Calculated properties

formula; case; theory; remark; reaction energy of the ligand's uptake [eV]
GaF3(01-12) with a single GaF3 unit added; reaction GaI2* + F* + SiI4(g) → GaI3* + SiFI3(g) at the added Ga atom (originally bonded to 6 F), 2.01 nm² slab cell; r²SCAN+rVV10; "not checked against measurements; a state may be metastable"; -0.53
α-phase AlF3(11-20); reaction AlI2* + F* + HI(g) → AlI3* + HF(g) at a top Al atom (originally bonded to 5 F), 1.39 nm² slab cell; HSE06-D3(BJ)//r²SCAN+rVV10; "not checked against measurements; a state may be metastable"; 1.00
HfF4(100); reaction Hf(OiPr)2* + F* + iPrOH(g) → Hf(OiPr)3* + HF(g) at a top Hf atom (originally bonded to 6 F), 1.52 nm² slab cell; HSE06-D3(BJ)//r²SCAN+rVV10; "not checked against measurements; a state may be metastable"; 0.73
Al2O3(0001) (α phase, bare surface); reaction AlCl3(NMe3)* + NMe3(g) → AlCl3(NMe3)2* at a top Al atom (originally bonded to 3 O), 1.37 nm² slab cell; HSE06-D3(BJ)//r²SCAN+rVV10; "not checked against measurements; a state may be metastable"; -0.23
ZnF2(101); reaction Zn* + F* + HCl(g) → ZnCl* + HF(g) at a top Zn atom (originally bonded to 5 F), 1.32 nm² slab cell; r²SCAN+rVV10; not checked against measurements; -0.40
amorphous ZrF4; reaction Zr* + F* + CH3OH(g) → Zr(OCH3)* + HF(g) at a top Zr atom (originally bonded to 6 F), 1.39 nm² cell; r²SCAN+rVV10; "not checked against measurements; one site of one small amorphous model"; 0.03
FeCl2(10-14); reaction Fe* + Cl* + Hhfac(g) → Fe(hfac)* + HCl(g) at a top Fe atom (originally bonded to 5 Cl), 1.50 nm² cell; r²SCAN+rVV10; not checked against measurements; 0.20
clean (111) surface of bixbyite Y2O3; reaction YCl3(py)* + pyridine(g) → YCl3(py)2* (py = pyridine) at a top Y atom (originally bonded to 5 O), 1.94 nm² slab cell; RPBE//r²SCAN+rVV10; "not checked against measurements; a state may be metastable"; 0.37